ZrSi2 [Cmcm], dissolved Ir, rich limits set by the pure elements or spontaneous vacancies, ignoring other compounds by r²SCAN (remark: not checked against measurements) → Zr-rich equilibrium activation enthalpy of interstitial diffusion, with its most stable site as the zero of energy 3.39 eV, Si-rich equilibrium activation enthalpy of interstitial diffusion, with its most stable site as the zero of energy 3.39 eV
NbSi₂ (niobium disilicide) [#180], Cr impurity, element-rich limits at μ_i = μ_i(pure element) or where a vacancy formation energy reaches zero, other compounds neglected by r²SCAN (remark: not checked against measurements) → Nb-rich equilibrium activation enthalpy of interstitial diffusion, with its most stable site as the zero of energy 3.67 eV, Si-rich equilibrium activation enthalpy of interstitial diffusion, with its most stable site as the zero of energy 4.75 eV
NiSi₂ (nickel disilicide) [#225], Nb impurity, element-rich limits at μ_i = μ_i(pure element) or where a vacancy formation energy reaches zero, other compounds neglected by optB86b-vdW on r2SCAN geometries (remark: not checked against measurements; this route is in doubt) → Ni-rich equilibrium activation enthalpy of interstitial diffusion, with its most stable site as the zero of energy 5.00 eV, Si-rich equilibrium activation enthalpy of interstitial diffusion, with its most stable site as the zero of energy 5.00 eV
WC (tungsten carbide) [#187], Be impurity, element-rich limits at μ_i = μ_i(pure element) or where a vacancy formation energy reaches zero, other compounds neglected by PBEsol on r2SCAN geometries (remark: not checked against measurements) → W-rich equilibrium activation enthalpy of interstitial diffusion, with its most stable site as the zero of energy 5.14 eV, C-rich equilibrium activation enthalpy of interstitial diffusion, with its most stable site as the zero of energy 5.14 eV